Task: estimate the r2SCAN meta-GGA result for Ir8Pt (C2/m).
Answer: a 9.046 angstrom, b lattice parameter 8.184 angstrom, c-axis lattice parameter 3.846 angstrom, ρ 22.33 g/cm³, nearest-neighbor distance averaged over all atoms 2.687 angstrom and mean nearest-neighbour (NN) distance of platinum for a coordination number of 12 2.750 angstrom